DFT results

Within DFT (PBEsol), Ti diffusion along the coincidence interface of Cu(111) with Ti-terminated TiN(111) (4:3 surface unit cells, twist angle 30°, in-plane strain in TiN of -2.4% and -2.4%) (remark: the same calculation in r2SCAN missed its lab check; an idealized interface) is found to have an energy difference between substitutional Ti and the most stable state of Ti there of 0.00 eV and a ΔE(Ti_Cu–V_Cu) vs. the lowest-energy Ti configuration there of 0.98 eV. Within DFT (PBEsol), Ti migration along the Σ5 (310)[001] symmetric tilt grain boundary in fcc Al (remark: the same calculation in r2SCAN missed its lab check) is found to have an energy difference between substitutional Ti and the most stable state of Ti there of 0.00 eV, a ΔE(Ti_Al–V_Al) vs. the lowest-energy Ti configuration there of 0.72 eV and a relative energy of the Ti interstitial or interstitialcy, referenced to the most stable Ti state there of 0.34 eV. Ti diffusion along the Σ17 (530)[001] symmetric tilt grain boundary in bcc Mo was studied in RPBE (remark: the same calculation in r2SCAN missed its lab check), where its energy difference between substitutional Ti and the most stable state of Ti there equals 0.00 eV, its ΔE(Ti_Mo–V_Mo) vs. the lowest-energy Ti configuration there equals 1.12 eV and its relative energy of the Ti interstitial or interstitialcy, referenced to the most stable Ti state there equals 1.36 eV. Within RPBE, Ti diffusion in bulk Ru (remark: the same calculation in r2SCAN missed its lab check) is found to have an energy difference between substitutional Ti and the most stable state of Ti there of 0.00 eV and a ΔE(Ti_Ru–V_Ru) vs. the lowest-energy Ti configuration there of 2.60 eV.